| Compound | System | Theory | Remark | Result |
|---|---|---|---|---|
| amorphous-phase As2Se3 | reaction As-As + H2O → As-OH + H-As of one molecule with one As-As bond, at one 2.52 Å bond picked for a low transition state, with the attacked As bonded to 2 Se and 1 As, and the leaving As to 2 Se and 1 As at angles of 86° and 96° to the bond | PBE0-D3(BJ) on r2SCAN+rVV10 geometries | barely checked against measurements; a learned potential made the glass; other bonds change too; probably about 0.2 eV too low, to judge by coupled cluster on molecules; the highest of 2 saddles; includes a lasting rearrangement of the glass | ETS (vs. free gas + empty glass) 1.35 eV |
| hydrogenated amorphous silicon carbonitride (SiCN:H) with 21% H (modelled as Si46N32C26H28) | reaction Si-N + H2O → Si-OH + H-N of one molecule with one Si-N bond, lowest found in a search over such bonds | r2SCAN on r2SCAN+rVV10 geometries | barely checked against measurements; the glass is a bond-switching model; this glass's gap and easiest reactions may be those of defects; probably about 0.2 eV too low, to judge by coupled cluster on molecules | ETS (vs. free gas + empty glass) 0.21 eV |
| amorphous WO3 with 4.1 OH per nm² (a model of tungsten's native oxide) | reaction O-H* + HfCl4 → O-HfCl3* + HCl at a full inhibitor layer of bis(dimethylamino)dimethylsilane (bound by SiMe2(NMe2)2 + 2 H* → SiC4H13N* + C2H7N; 2.0 per nm²), less one molecule per cell,, 1.46 nm² cell | r2SCAN+rVV10 | not checked against measurements; an unconfirmed saddle; one patch of a glass that a learned potential made | transition-state energy relative to the separated reactants -1.45 eV; reaction barrier from the adsorbed state 0.61 eV; ETS(inhibited) − ETS(uninhibited), each at its best site -0.62 eV |
| a-Al2O3 with a surface OH coverage of 7.2 per nm² | reaction [C5H7O2]* + MoO2Cl2 → Cl* + [C5H7O2]MoO2Cl* at a full inhibitor layer of acetylacetone (enol) (bound by Hacac + OH* → C5H7O2* + H2O; 3.6 per nm²), surface cell area 1.11 nm² | rev-vdW-DF2//r2SCAN+rVV10 | not checked against measurements; from a constrained structure, not a true saddle; one patch of a glass that a learned potential made; the slab has a lower form | transition-state energy relative to the separated reactants 0.97 eV; reaction barrier from the adsorbed state 1.32 eV |
| amorphous Si3N4 with 4.3 NH2 and 4.3 NH per nm² | reaction Ru(PhEt)(Et-chd) → Ru(PhEt)* + Et-chd (Ru(PhEt)(Et-chd) = (1-ethyl-1,4-cyclohexadiene)(ethylbenzene)ruthenium) at a full inhibitor layer of acetylacetone (enol) (bound by Hacac + NH2* → C5H7O2* + NH3; 3.4 per nm²), 1.16 nm² cell | rev-vdW-DF2//r2SCAN+rVV10 | not checked against measurements; from a constrained structure, not a true saddle; its edge-sharing tetrahedra may be unusually reactive; one patch of a glass that a learned potential made; the slab has a lower form | transition-state energy relative to the separated reactants 4.95 eV; ETS(inhibited) − ETS(uninhibited), each at its best site 3.46 eV |
| Mo (110), bare | reaction Mo(CO)6 → Mo(CO)5* + CO* at a full inhibitor layer of butanoic acid (bound by nPrCOOH → C4H7O* + O* + ½ H2; 3.9 per nm²), less one molecule per cell,, surface cell area 1.54 nm² | rev-vdW-DF2//r2SCAN+rVV10 | not checked against measurements; a higher saddle may lie on the way; from a constrained structure, not a true saddle | transition-state energy relative to the separated reactants -0.47 eV; ETS(inhibited) − ETS(uninhibited), each at its best site 4.16 eV |
| TiN(100) (clean surface) | reaction Ru(chd)(CO)3 → Ru(chd)(CO)2* + CO* (Ru(chd)(CO)3 = tricarbonyl(1,3-cyclohexadiene)ruthenium) at a full inhibitor layer of acetylacetone (enol) (bound by Hacac → C5H7O2* + ½ H2; 3.4 per nm²), surface cell area 1.78 nm² | rev-vdW-DF2//r2SCAN+rVV10 | not checked against measurements; from a constrained structure, not a true saddle | transition-state energy relative to the separated reactants 3.08 eV; ETS(inhibited) − ETS(uninhibited), each at its best site 3.54 eV |
| a-SiO2 (normal density, bond-switching model) | reaction Si-O + NH3 → Si-NH2 + H-O of one molecule with one Si-O bond, scissile bond of 1.64 Å chosen to give a low-energy product, attacked Si center 4-fold coordinated by O, departing O 2-fold by Si with a bond angle of 143° | rev-vdW-DF2 on r2SCAN+rVV10 geometries | barely checked against measurements; the glass is a bond-switching model; probably about 0.2 eV too low, to judge by coupled cluster on molecules | ETS (vs. free gas + empty glass) 0.74 eV; activation energy relative to the molecule's lowest-energy state next to the bond 1.14 eV |
| wz-CoO(0001) with 5.7 bridging OH nm⁻², as a model of the native oxide on cobalt | reaction O-H* + Ru(tmm)(CO)3 → O-Ru(CO)3(tmm·H)* (Ru(tmm)(CO)3 = tricarbonyl(trimethylenemethane)ruthenium) at a full inhibitor layer of acetylacetone (enol) (bound by Hacac + OH* → C5H7O2* + H2O; 2.8 per nm²), surface cell area 1.40 nm² | rev-vdW-DF2//r2SCAN+rVV10 | not checked against measurements; from a constrained structure, not a true saddle; other bonds change too; this method nearly closes the oxide's gap | transition-state energy relative to the separated reactants 2.07 eV; reaction barrier from the adsorbed state 2.58 eV; ETS(inhibited) − ETS(uninhibited), each at its best site 1.62 eV |
| W (110), bare | reaction [C2H3O2]* + Zr(NMe2)4 → NMe2* + [C2H3O2]Zr(NMe2)3* (Zr(NMe2)4 = tetrakis(dimethylamido)zirconium) at a full inhibitor layer of acetic acid (bound by AcOH → C2H3O2* + ½ H2; 7.4 per nm²), less one molecule per cell,, surface cell area 1.48 nm² | r2SCAN+rVV10 | not checked against measurements; from a constrained structure, not a true saddle | transition-state energy relative to the separated reactants 4.32 eV; reaction barrier from the adsorbed state 4.88 eV |
| bare Ru(0001) | reaction Ru(dmbd)(CO)3 → C9H9O3Ru* + H* (by C-H scission; Ru(dmbd)(CO)3 = tricarbonyl(2,3-dimethylbutadiene)ruthenium) at a full inhibitor layer of (dimethylamino)trimethylsilane (bound by SiMe3(NMe2) → SiC5H14N* + ½ H2; 1.9 per nm²), 1.57 nm² cell | optB88-vdW//r2SCAN+rVV10 | not checked against measurements; the inhibitors move aside, over an unknown barrier | transition-state energy relative to the separated reactants 0.65 eV; reaction barrier from the adsorbed state 1.31 eV; ETS(inhibited) − ETS(uninhibited), each at its best site 3.52 eV; E(adsorbed products) − E(separated reactants) -0.14 eV |
| a-HfO2 with a surface OH coverage of 6.7 per nm² | reaction O-H* + HfCp(NMe2)3 → O-Hf(C5H5)(NMe2)2* + HNMe2 (HfCp(NMe2)3 = (cyclopentadienyl)tris(dimethylamido)hafnium) at a full inhibitor layer of butanethiol (bound by BuSH + OH* → C4H9S* + H2O; 3.3 per nm²), less one molecule per cell,, surface cell area 1.19 nm² | HSE06-D3(BJ)//r2SCAN+rVV10 | not checked against measurements; an unconfirmed saddle; one patch of a glass that a learned potential made | transition-state energy relative to the separated reactants -0.69 eV; reaction barrier from the adsorbed state 0.21 eV; ETS(inhibited) − ETS(uninhibited), each at its best site 1.06 eV |
| a-TiO2 with a surface OH coverage of 4.1 per nm² | reaction O-H* + MoO2Cl2 → O-MoO2Cl* + HCl at a full inhibitor layer of bis(dimethylamino)dimethylsilane (bound by SiMe2(NMe2)2 + H* → SiC4H12N* + C2H7N; 2.0 per nm²), less one molecule per cell,, surface cell area 1.46 nm² | rev-vdW-DF2//r2SCAN+rVV10 | not checked against measurements; one patch of a glass that a learned potential made | transition-state energy relative to the separated reactants -0.06 eV; reaction barrier from the adsorbed state 0.77 eV; ETS(inhibited) − ETS(uninhibited), each at its best site 0.56 eV; E(adsorbed products) − E(separated reactants) -0.62 eV; reaction energy including product desorption, relative to the separated reactants -0.26 eV |
| fluorosilicate glass (SiOF) with 7 atomic percent fluorine (model composition Si36F8O68) | reaction Si-F + H2 → Si-H + HF of one molecule with one Si-F bond, attack at a single representative 1.58 Å bond, on a four-coordinate Si with F at 1.58 Å and O at 1.61, 1.61 and 1.61 Å, departing F bound to 1 Si | r2SCAN+rVV10 | barely checked against measurements; the glass is a bond-switching model; probably about 0.2 eV too low, to judge by coupled cluster on molecules | ETS (vs. free gas + empty glass) 2.58 eV; activation energy relative to the molecule's lowest-energy state next to the bond 2.70 eV |
| amorphous-phase Y2Si2O7 | reaction Y-O + H2O → Y-OH + H-O of one molecule with one Y-O bond, one representative scissile bond (2.31 Å), attacked Y centre bound to 7 O, leaving-group O bound to 1 Si and 2 Y at 87° and 127° to the scissile bond | PBE0-D3(BJ) on r2SCAN+rVV10 geometries | barely checked against measurements; a learned potential made the glass; other bonds change too; probably about 0.2 eV too low, to judge by coupled cluster on molecules; the search is unsure in glasses with a metal; the highest of 2 saddles; the H passes by way of another atom; the attacked bond doesn't fully break | ETS (vs. free gas + empty glass) 0.61 eV |
| Si36N22C28H54 model of a-SiCN:H at 39 at% H | reaction Si-N + H2 → Si-H + H-N of one molecule with one Si-N bond, average of 3 typical bonds | PBE0-D3(BJ) on r2SCAN+rVV10 geometries | barely checked against measurements; the glass is a bond-switching model; probably about 0.2 eV too low, to judge by coupled cluster on molecules; at some sites a higher saddle may lie on the way | ETS (vs. free gas + empty glass) 2.29 eV; activation energy relative to the molecule's lowest-energy state next to the bond 2.38 eV |
| OSG network (SiCOH) of composition Si30C10O55H30 with a third as many CH3 groups as silicon atoms | reaction Si-CH3 + NH3 → Si-NH2 + CH4 of one molecule with one Si-CH3 bond, one representative site, d(Si–C) = 1.83 Å, attacked Si bound to 3 O + 1 C, leaving C to 3 H + 1 Si, ∠Si–C–X = 110°, 111°, 111° | r2SCAN on r2SCAN+rVV10 geometries | barely checked against measurements; the glass is a bond-switching model; probably about 0.2 eV too low, to judge by coupled cluster on molecules | ETS (vs. free gas + empty glass) 2.29 eV; activation energy relative to the molecule's lowest-energy state next to the bond 2.51 eV |
| amorphous MoO3 with 4.1 OH/nm² (model of the native oxide on Mo) | reaction HfCp(NMe2)3 → Hf(C5H5)(NMe2)2* + NMe2* (HfCp(NMe2)3 = (cyclopentadienyl)tris(dimethylamido)hafnium), surface cell area 1.46 nm² | r2SCAN+rVV10 | this method missed its lab check on barriers; a lower path may exist; one patch of a glass that a learned potential made; the path was followed in a higher electronic state | transition-state energy relative to the separated reactants -0.70 eV |
| organosilicate glass (SiCOH) with 25% of its bridges as Si-CH2-Si (Si32C16O48H32 model) | reaction Si-O + H2 → Si-H + H-O of one molecule with one Si-O bond, for one representative 1.63 Å Si–O bond, attacked Si coordinated by 4 O, leaving O by 2 Si, Si–O–Si angle 128° | r2SCAN on r2SCAN+rVV10 geometries | barely checked against measurements; the glass is a bond-switching model; probably about 0.2 eV too low, to judge by coupled cluster on molecules | ETS (vs. free gas + empty glass) 2.76 eV; activation energy relative to the molecule's lowest-energy state next to the bond 2.79 eV |
| monoclinic ZrO2(-111), hydroxylated (4.5 bridging OH per nm²) | reaction HfI4 → HfI3* + I*, surface cell area 1.33 nm² | HSE06-D3(BJ)//r2SCAN+rVV10 | r2SCAN+rVV10 missed its lab check on barriers | transition-state energy relative to the separated reactants -3.66 eV |
| Si(100)-(2×1), with one H on each dimer atom | reaction Si-H* + MoOCl4 → Si-(MoOCl4·H)*, 1.18 nm² cell | rev-vdW-DF2//r2SCAN+rVV10 | r2SCAN+rVV10 missed its lab check on barriers; its electronic state is in doubt | transition-state energy relative to the separated reactants -0.01 eV |
| borosilicate glass (BSG) with 4 B atoms per 15 Si atoms (Si30B8O72 cell) | reaction Si-O + HF → Si-F + H-O of one molecule with one Si-O bond, for one representative 1.63 Å Si–O bond, attacked Si coordinated by 4 O, leaving O by 2 Si, Si–O–Si angle 126° | PBE0-D3(BJ) on r2SCAN+rVV10 geometries | barely checked against measurements; the glass is a bond-switching model; probably about 0.2 eV too low, to judge by coupled cluster on molecules; the highest of 2 saddles | ETS (vs. free gas + empty glass) 1.15 eV; activation energy relative to the molecule's lowest-energy state next to the bond 1.43 eV |
| Co (0001), bare | reaction MoO2Br2 → MoO2Br* + Br*, surface cell area 0.84 nm² | optB88-vdW//r2SCAN+rVV10 | r2SCAN+rVV10 missed its lab check on barriers | transition-state energy relative to the separated reactants -2.68 eV |
| hydrogenated amorphous silicon carbide (SiC:H) with 42% H (modelled as Si40C44H60) | reaction Si-H + HCl → Si-Cl + H2 of one molecule with one Si-H bond, lowest found in a search over such bonds | r2SCAN on r2SCAN+rVV10 geometries | barely checked against measurements; the glass is a bond-switching model; probably about 0.2 eV too low, to judge by coupled cluster on molecules | ETS (vs. free gas + empty glass) 0.99 eV |